Computed values

We ran PBEsol, harmonic on KAgBi2S4 (No. 166) and found that its mean force constant of Ag (PBEsol) is 33 N/m.